| Compound | System | Theory | Remark | net Mo loading per cycle at T = 400 °C [atoms/nm²] |
|---|---|---|---|---|
| two-step thermal ALD of molybdenum on Mo(110) (cyclopentadienylmolybdenum tricarbonyl hydride, then O$_{2}$) | doses: 10 Pa for 2 s then 100 Pa for 10 s, with 5 s purges | a mean-field microkinetic model on RPBE//rev-vdW-DF2 (worse than guessing on published processes) | this model missed its lab check; the model has no sink for the precursor's carbon, so any that stays limits growth; saturation is unsure, as dense layers rebuild the surface; self-limited growth; growth that counts as self-limited may still rise with the dose | 3.1 |